DFT results

[DFT (r2SCAN)] HfZr2Ru3 in P4/mmm: calculated band gap = 0.0 eV
[r2SCAN+U+rVV10] FeBr2·4H2O in P2_1/c: energy above hull = 0.0 meV/atom, density = 2.78 g/cm³
[DFT (r2SCAN)] TaW in Cmme: mean Bader basin volume (Ta) = 16.5 Å³, mean Bader basin volume (W) = 17.2 Å³
[DFT (r2SCAN)] Ta4GaSi in P4/mcc: formation energy = -0.5 eV/atom